r²SCAN run on Cs₄SeCl₂ [No. 65] finished: change of the mean refractive index with pressure = 114.47 10⁻³ per GPa, largest stress-optic coefficient = 41.98 per TPa, largest acousto-optic figure of merit for longitudinal sound = 193.10 10⁻¹⁵ s³/kg, largest Brillouin figure n⁷p²/ρv = 838.6 10⁻⁹ m² s/kg
r²SCAN run on monoclinic CoGe finished: phonon-limited resistivity at 300 K along the best direction in r2SCAN, with any correction for spin-orbit coupling = 6.31 μΩ cm
GGA-PBEsol run on Li₂YZr₂N₄ [No. 166] finished: shear modulus = 134 GPa, Young's modulus = 317 GPa
r²SCAN run on Y₃CH [No. 12] finished: bulk modulus = 60 GPa